Simulation summary

Within DFT-r2SCAN, monoclinic Ga4Yb (#12) is found to have a net spin moment of 0.00 μB/atom.